When the reaction N-H* + MoCp2H2 → N-MoH(C5H5)2* + H2 (MoCp2H2 = bis(cyclopentadienyl)dihydridomolybdenum) at a full inhibitor layer of acetic acid (bound by AcOH + NH2* → C2H3O2* + NH3; 4.3 per nm²) on a-Si₃N₄ with an areal density of 4.3 per nm² for NH₂ and 4.3 per nm² for NH (in-plane cell area 1.16 nm²) is calculated with r²SCAN+rVV10 (remark: not checked against measurements; a spectator ligand has slipped on or left its metal; an unconfirmed saddle; its edge-sharing tetrahedra may be unusually reactive; one patch of a glass that a learned potential made; the slab has a lower form), the transition-state energy (relative to the separated reactants) is 2.37 eV, the activation barrier (from the adsorbed state) is 3.20 eV and the shift of the transition-state energy by the inhibitor (inhibited less uninhibited surface, each at its best site) is 0.55 eV.
When an inhibitor layer of (dimethylamino)dimethyl(3,3,3-trifluoropropyl)silane (bound by SiMe2(C2H4CF3)(NMe2) → SiC7H15NF3* + ½ H2) on pristine TiN(100) (lateral cell area 1.78 nm², 0.6 molecules per square nanometre) is calculated with r²SCAN+rVV10 (remark: this layer may not form), the work function is 2.73 eV.
When the reaction OMe* + MoOCl4 → MoOCl4(OMe)* (bound by one of its O in the place of that OMe) on (101) face of α-cristobalite (SiO₂) bearing 4.9 OCH₃ groups per square nanometer (at a gas pressure of 10 Pa, in a 1.63 nm² simulation cell) is calculated with transition-state theory on optB88-vdW//r²SCAN+rVV10 (remark: r2SCAN+rVV10 missed its lab check on sticking probabilities; an unconfirmed saddle; the product can fall back, so it assumes a further step that takes 1 s; with estimated vibrations), the log10 of the net rate per site in s⁻¹, ignoring competing reactions (150 °C) is -8.2, the log10 of the net rate per site in s⁻¹, ignoring competing reactions (250 °C) is -9.2, the log10 of the net rate per site in s⁻¹, ignoring competing reactions (350 °C) is -10.0 and the log10 of the net rate per site in s⁻¹, ignoring competing reactions (450 °C) is -10.6.
When the reaction [C6H5O3P]H* + MoCl5 → [C6H5O3P]MoCl4* + HCl at a full inhibitor layer of phenylphosphonic acid (bound by PhPO3H2 → PC6H6O3* + ½ H2; 2.0 per nm²) on bare W(110) (1.48 nm² cell) is calculated with rev-vdW-DF2//r²SCAN+rVV10 (remark: not checked against measurements; the adsorbed precursor is ionized, so this holds only at about one per cell), the activation barrier (from the adsorbed state) is 0.64 eV.
We ran transition-state theory on HSE06-D3(BJ)//r²SCAN+rVV10 on H2 adsorbed on Si(100)-(2×1), with one H on each dimer atom, carrying the product of Mo(C6H6)2 → Mo(C6H6)* + C6H6 (at a gas pressure of 10 Pa, in a 1.18 nm² simulation cell) (remark: not checked against measurements; a bond of the adsorbed molecule is much longer than in the gas; the precursor's own reaction is doubtful) and found that its log10 of the equilibrium fractional coverage by the intact molecule, ignoring reactions (250 °C) is -3.0.
When the reaction [C2H6N]* + Ru(EtCp)2 → EtCp* + [C2H6N]Ru(EtCp) (Ru(EtCp)2 = bis(ethylcyclopentadienyl)ruthenium) at a full inhibitor layer of (dimethylamino)trimethylsilane (bound by SiMe3(NMe2) → SiC3H9* + C2H6N*; 1.1 per nm²) on Mo(110)-(2×1)-O (0.5 ML, threefold hollow sites) (in-plane cell area 1.82 nm²) is calculated with rev-vdW-DF2//r²SCAN+rVV10 (remark: not checked against measurements; a structure isn't fully relaxed; from a constrained structure, not a true saddle; the products lie above the transition state), the transition-state energy (relative to the separated reactants) is 2.47 eV.
We ran rev-vdW-DF2//r²SCAN+rVV10 on the reaction MoO2Cl2 → MoO2Cl* + Cl* at a full inhibitor layer of acetic acid (bound by AcOH → C2H3O2* + ½ H2; 7.2 per nm²) on bare Pt(111) slab (in-plane cell area 1.67 nm²) (remark: not checked against measurements; an inhibitor lifts off the surface, over an unknown barrier; from a constrained structure, not a true saddle; includes a rearrangement of the surface; the inhibitors move aside, over an unknown barrier; the top may be a constrained point on the way into the layer) and found that its transition-state energy (relative to the separated reactants) is 0.91 eV and its shift of the transition-state energy by the inhibitor (inhibited less uninhibited surface, each at its best site) is 2.00 eV.
When the reaction SiH3(NSi2H6) → SiH3* + NSi2H6* at a full inhibitor layer of butanethiol (bound by BuSH → C4H9S* + ½ H2; 6.1 per nm²), less one molecule per cell, on bare Cu(111) slab (in-plane cell area 1.48 nm²) is calculated with rev-vdW-DF2//r²SCAN+rVV10 (remark: not checked against measurements; includes a rearrangement of the surface; other bonds change too; the inhibitors move aside, over an unknown barrier), the reaction energy (from the separated reactants to the adsorbed products) is 1.29 eV.
We ran optB88-vdW//r²SCAN+rVV10 on (cyclopentadienyl)trimethoxohafnium adsorbed on a full inhibitor layer of aniline (bound by aniline + OH* → C6H6N* + H2O; 4.2 per nm²) on amorphous HfO2 with 6.7 OH per nm² (1.19 nm² cell) (remark: not checked against measurements; one patch of a glass that a learned potential made) and found that its molecular adsorption energy (negative if bound) is -0.85 eV.
We ran r²SCAN+rVV10 on the reaction GeCl4 → GeCl3* + Cl* (with one of the surface's OH pulled off it and onto the Ge, so that the unit has no bond to the surface) on amorphous Al2O3 with 7.2 OH per nm² (1.11 nm² cell) (remark: a product has no bond to the surface, and might desorb; one patch of a glass that a learned potential made; the slab has a lower form) and found that its length of the new Ge-O bond in the product is 1.74 Å and its length of the new Cl-Al bond in the product is 2.15 Å.
We ran transition-state theory on rev-vdW-DF2//r²SCAN+rVV10 on the reaction Ru(acac)3 → Ru(acac)2* + acac* (Ru(acac)3 = tris(acetylacetonato)ruthenium) at a full inhibitor layer of (dimethylamino)trimethylsilane (bound by SiMe3(NMe2) → SiC5H14N* + ½ H2; 1.9 per nm²) on bare Ru(0001) slab (at a gas pressure of 10 Pa, in a 1.57 nm² simulation cell) (remark: not checked against measurements; from a constrained structure, not a true saddle; the inhibitors move aside, over an unknown barrier; with estimated vibrations) and found that its log10 of the rate constant of the reaction from the adsorbed state in s⁻¹ (250 °C) is -30.4.
We ran transition-state theory on r²SCAN+rVV10 on H2 adsorbed on amorphous MoO3 with 4.1 OH per nm² (a model of molybdenum's native oxide), carrying the product of O-H* + Mo(NtBu)2(NMe2)2 → O-Mo(NtBu)2(NMe2)* + HNMe2 (in-plane cell area 1.46 nm²) (remark: not checked against measurements; one patch of a glass that a learned potential made) and found that its Arrhenius activation energy of molecular desorption (250 °C) is 0.01 eV, its log10 of the prefactor of molecular desorption in s⁻¹ (250 °C) is 13.0, its log10 of the rate constant of molecular desorption in s⁻¹ (150 °C) is 12.9, its log10 of the rate constant of molecular desorption in s⁻¹ (250 °C) is 12.9, its log10 of the rate constant of molecular desorption in s⁻¹ (350 °C) is 12.9 and its log10 of the rate constant of molecular desorption in s⁻¹ (450 °C) is 12.9.
When the reaction MoO2Cl2 → MoO2Cl* + Cl* at a full inhibitor layer of butanethiol (bound by BuSH → C4H9S* + ½ H2; 7.0 per nm²) on bare Rh(111) slab (at a gas pressure of 10 Pa, in a 0.99 nm² simulation cell) is calculated with transition-state theory on optB88-vdW//r²SCAN+rVV10 (remark: not checked against measurements; a product has no bond to the surface, and might desorb; an inhibitor lifts off the surface, over an unknown barrier; an unconfirmed saddle; includes a rearrangement of the surface; its electronic state is in doubt; r2SCAN+rVV10's magnetism here may be an artefact; the inhibitors move aside, over an unknown barrier; the product can fall back, so it assumes a further step that takes 1 s; with estimated vibrations), the log10 of the net rate per site in s⁻¹, ignoring competing reactions (250 °C) is -12.1, the log10 of the net rate per site in s⁻¹, ignoring competing reactions (400 °C) is -12.3 and the log10 of the net rate per site in s⁻¹, ignoring competing reactions (550 °C) is -12.4.
When the reaction [C4H9O3P]H* + MoO2Cl2 → [C4H9O3P]MoO2Cl* + HCl at a full inhibitor layer of butylphosphonic acid (bound by BuPO3H2 + OH* → PC4H10O3* + H2O; 1.4 per nm²) on amorphous WO₃ with an OH density of 4.1 nm⁻², as a model of native W oxide (at a gas pressure of 10 Pa, in a 1.46 nm² simulation cell) is calculated with transition-state theory on r²SCAN+rVV10 (remark: not checked against measurements; one patch of a glass that a learned potential made; with estimated vibrations), the log10 of the net rate per site in s⁻¹, ignoring competing reactions (250 °C) is 1.1, the log10 of the net rate per site in s⁻¹, ignoring competing reactions (400 °C) is 0.7 and the log10 of the net rate per site in s⁻¹, ignoring competing reactions (550 °C) is 0.4.